First-principles data

With LAK on r²SCAN geometries, we obtain for a Zn atom (bonded to 5 O at 1.92 to 2.41 Å) in reduced-density amorphous InGaZnO4 (ρ = 5.53 g cm⁻³) (quenched structure 2, no defects) (remark: such values missed their lab check; a learned potential made the glass) a nuclear quadrupole coupling constant C_Q of ⁶⁷Zn of -18.1 MHz.